| compound | symmetry | case | functional | remark | electron effective mass [m_e] |
|---|---|---|---|---|---|
| WMoO6 | P21 | - | optB88-vdW | doubtful | 0.48 |
| SnSi₇C₈ | Cm | - | GGA-PBEsol | - | 0.29 |
| hexagonal cesium magnesium chloride | P6₃/mmc | +1.5% uniaxial strain along [0001] | WC | - | 0.38 |
| MgZn₃O₄ | Pmm2 | +1.5% biaxial strain in the (001) plane | revPBE | - | 0.22 |
| GaAlP₂ | P3m1 | -2.4% biaxial strain in the (11-20) plane | GGA-PBEsol | doubtful | 0.33 |
| Sc₃C₂Br | P-3m1 | - | TASK | - | 0.57 |
| SnGe₃S₂Se₂ | Imm2 | - | GGA-PBE | - | 0.18 |
| SiGeO₄ | P2₁ | +1.5% biaxial strain in the (001) plane | PW91 | - | 0.66 |